Simulation summary

RPBE at r2SCAN's lattice predicts that a substitutional Se atom neighboring a H interstitial in c-Si (defect charge +1, point group C3v) has a bond length H-Si (at the defect, 64-site cell, one k-point) of 1.544 Å.